DFT results

A neutral oxygen vacancy in Ba₃OS₂ in P3̄m1, No. 164 (supercell size: 24 atoms) was studied in DFT (PBEsol) (remark: doubtful: the moment doesn't fit the electron count, so bands are partly filled on this k-mesh), where its net spin magnetic moment per cell equals 1.111 μ_B and its highest spin magnetic moment among all atomic sites equals 0.023 μ_B.

Within r2SCAN meta-GGA, a neutral gallium antisite on the silicon site in Ga₂Sc₅Si in Fmmm, No. 69 (32-atom host supercell, chemical potentials taken from the elemental phases) is found to have a formation energy of 0.3 eV.